- an O vacancy with added H near the interface of amorphous Al2O3 on bixbyite In2O3(001), 2.4 Å into the bixbyite In2O3 from interface 1: HSE06 (remark: one site in one model; the passivant doesn't stay bonded at the defect; its depth differs with its charge) total spin moment in charge state +3 0.00 μB, nearest-neighbour distance of the H atom (H–O), q = +3 0.990 Å, q_IAO(H), charge state +3 0.38 e
- an extra Pb atom in fluorosilicate glass (SiOF) with 7% F, charge +1, mean over cells: r2SCAN (remark: the glass is a bond-switching model) atoms-in-molecules charge of Pb in the pre-migration state 0.90 e, initial-state total magnetic moment for migration 1 μB, nearest-neighbor distance of Pb in the initial state of migration 2.65 Å, elastic strain energy of the glass network at the start of migration 0.36 eV
- reaction star-C4* → CCC* + C* on Al-terminated γ-TiAl(110), star-C4: three bare carbon atoms around a fourth: harmonic transition-state theory on RPBE//rev-vdW-DF2 log10 of the forward rate constant in s⁻¹ at 200 °C 2.1, log10 of the forward rate constant in s⁻¹ at 300 °C 4.1, log10 of the forward rate constant in s⁻¹ at 400 °C 5.5, log10 of the backward rate constant in site⁻¹ s⁻¹ at 300 °C and unit coverages -0.2
- gas-phase reaction TiH4 + H2S → TiH3(SH) + H2: CCSD(T)//ωB97M-V (remark: not checked against measurements; the reactants first form a complex; a lower saddle may have been missed; the barrier from the reactants' complex may be much higher) enthalpy of activation at 298 K (one step, relative to separated reactants) -36.1 kJ mol⁻¹
- monoclinic zirconia in P21/c, O-site F next to O-site Cl, charge-state-specific ground-state geometry: HSE06 (remark: the supercell may bias an open shell's anisotropy; not checked against measurements) ΔEf (q = +1, EF = E_VBM) at a hydrostatic volume change ΔV/V0 = -1.5% 89 meV, ΔEf (q = +1, EF = E_VBM) at a hydrostatic volume change ΔV/V0 = +1.5% -135 meV, formation energy at -2% (001) biaxial strain relative to the unstrained crystal, charge state +1, Fermi level at the valence band maximum 412 meV, formation energy at +2% (001) biaxial strain relative to the unstrained crystal, charge state +1, Fermi level at the valence band maximum -416 meV, change in defect formation energy at -1% strain under uniaxial stress along [100], charge state +1, Fermi level at the VBM -11 meV, change in defect formation energy at +1% strain under uniaxial stress along [100], charge state +1, Fermi level at the VBM -5 meV
- pristine Ru(0001), HfCl4 adsorbed on a full inhibitor layer of N,N-dimethylaniline (bound by PhNMe2 → C8H10N* + ½ H2; 1.9 per nm²), at a gas pressure of 10 Pa, in a 1.57 nm² simulation cell: transition-state theory on r2SCAN+rVV10 (remark: not checked against measurements; with estimated vibrations) log₁₀ of the equilibrium fractional surface coverage of the undissociated molecule at 250 °C, reactions excluded -6.7
- amorphous In-Ga-Zn oxide (In:Ga:Zn = 3:1:1), O atom (neighbours Ga at 1.94 Å (which has 5 O), Zn at 1.99 Å (4 O), Zn at 2.11 Å (5 O), In at 2.13 Å (4 O); 3.24 Å from the defect) at an O vacancy (charge +1; the missing O was bonded to 3 In; nearest metals In at 1.9 Å, In at 2.1 Å, In at 2.7 Å, Zn at 3.2 Å and In at 3.6 Å): LAK on r2SCAN geometries (remark: not checked against measurements; a learned potential made the glass; this form is never the stable one in HSE06) ¹⁷O Fermi contact term -29.4 MHz, ¹⁷O hyperfine coupling Axx (smallest-magnitude principal value) -16.2 MHz, intermediate-magnitude principal value of the ¹⁷O hyperfine tensor -16.3 MHz, largest-magnitude principal value of the ¹⁷O hyperfine tensor -55.5 MHz
- F in place of one Si atom in the top plane of the Si-terminated C49-TiSi2(021) surface, axes a < c < b, F relaxes off the site: r2SCAN+rVV10 on rescaled rev-vdW-DF2 geometries (remark: the same calculation in rev-vdW-DF2 missed its lab check on pure metals; the real surface would probably be partly covered by its own adatoms) reaction energy for substituting F for Si, consuming HF(g) and yielding ½ H2(g) and Si(s) -1.49 eV, E_seg (vs. equivalent site 5.4 Å deep, negative when this site is preferred) -3.11 eV
- AlMe2Cl adsorbed on fluorinated anatase TiO2(001), with 4.7 terminal F per nm², undissociated, 0.78 molecules/nm²: r2SCAN+rVV10 (remark: the real surface's reconstruction is left out) total Bader charge summed over the adsorbate atoms, net of nuclear charge 0.21 e, vacuum-level change caused by the adsorbate -0.29 eV
- gas-phase reaction AlH2(vinyl) → AlH + C2H4: ωB97M-V magnitude of the imaginary frequency at the transition state 1328 1/cm, length of the Al-H bond being cleaved at the first-order saddle point 1.621 Å, length of the Al-C bond being cleaved at the first-order saddle point 2.074 Å, transition-state C-H bond length (bond being formed) 1.623 Å
- unsupported 5-cation-layer (111) slab cleaved from ferroelectric o-Hf0.5Zr0.5O2 (Pca21), polarization along the c axis, alternating Hf/Zr layers, per 45 Å² surface cell: 4 adsorbed H2O per side, 1 H⁺ moved from the positive to the negative side: r2SCAN+rVV10 (remark: not checked against measurements) mean bond length of oxygen with 3 cation neighbours on the negatively polarised face 2.12 Å, mean Bader charge on O atoms coordinated to 3 cations on the negatively poled surface -1.32 e, mean bond length of oxygen with 4 cation neighbours on the negatively polarised face 2.17 Å, mean Bader charge on O atoms coordinated to 4 cations on the negatively poled surface -1.34 e, ⟨d(M–OH)⟩ for OH bound to 1 cation on the P− face 2.19 Å, average Bader charge of OH coordinated to 1 cation on the negatively polarized surface -0.69 e
- aqueous cleavage of the As-O bond of As(OH)2-OAs(OH)2 (a cluster model of the native oxide of a III-V compound of As) by HF2⁻, reactants plus 3 explicit H2O, etchant conc. 1 M, direct non-adduct route: ωB97M-V/SMD//B3LYP-D4 (remark: this method missed its lab check) ΔG‡(25 °C, largest rise from reactants or any earlier minimum) 58.8 kJ mol⁻¹, base-10 logarithm of the per-bond Eyring rate in s⁻¹ at 25 °C and an etchant concentration of 1 mol L⁻¹ 2.5, decimal logarithm of the second-order Eyring rate coefficient per bond in dm³ mol⁻¹ s⁻¹ at 25 °C and infinite dilution 2.5